Simulation summary

SiGe (F-43m) with Sb on 3.12% of the Si sites (7.3×10²⁰ cm⁻³), ordered alloy, periodic array of neutral dopants, at the undoped r2SCAN lattice, no spin-orbit coupling; TASK on r²SCAN geometries (remark: the same calculation in HSE06 missed its lab check); computed doping-induced band gap change between the host-like band edges -0.032 eV
W at the (10-11)[1-210] symmetric tilt boundary in hexagonal close-packed Ru, dopant on Ru site, 7.6 dopant atoms/nm²; r²SCAN + Landauer transport (remark: this method missed its lab check on pure metals' clean boundaries; may not be converged); solute-induced increase in specific grain boundary resistance 0.21 fΩ m²; RA product 0.494 fΩ m²; mean probability of electron backscattering at the interface 44.5 %; area-normalised Landauer conductance, G/A 0.9015 ×10¹⁵ S/m²
In-doped wurtzite AlN (8.33% of cations replaced), dopants in full columns along [0001], Al44In4N48 cell relaxed to zero stress, P reversal in 48 f.u., lowest-energy path obtained with no constraints imposed; PBEsol (remark: not checked against measurements); ferroelectric switching energy barrier 90.6 meV per formula unit
gas-phase dissociative electron attachment e⁻ + Ga(allyl)Me → Ga(allyl) + CH3⁻; ωB97M-V//ωB97X-D3(BJ) (remark: not checked against measurements); thermodynamic threshold energy at 0 K 1.10 eV